First-principles data

formula	system	theory	result
gaseous ZrCp2Cl2	name: dichlorobis(cyclopentadienyl)zirconium	ωB97M-V//ωB97X-D3(BJ)	Zr 4d share of the extra electron's orbital in the relaxed anion 64 %; C 2p share of the extra electron's orbital in the relaxed anion 17 %; Cl 3p share of the extra electron's orbital in the relaxed anion 11 %; share of the extra electron's orbital in the relaxed anion that lies outside the free atoms' occupied shells 6 %; root-mean-square radius of the extra electron's orbital in the relaxed anion 1.9 Å
gaseous ZrOCl2	name: dichlorooxozirconium	ωB97M-V//ωB97X-D3(BJ)	Zr 4d share of the extra electron's orbital in the relaxed anion 62 %; Zr 5s share of the extra electron's orbital in the relaxed anion 34 %; root-mean-square radius of the extra electron's orbital in the relaxed anion 1.8 Å
gaseous Zr(SiH3)Cl3	name: trichloro(silyl)zirconium	ωB97M-V//ωB97X-D3(BJ)	Zr 4d share of the extra electron's orbital in the relaxed anion 76 %; Cl 3p share of the extra electron's orbital in the relaxed anion 11 %; share of the extra electron's orbital in the relaxed anion that lies outside the free atoms' occupied shells 8 %; root-mean-square radius of the extra electron's orbital in the relaxed anion 1.7 Å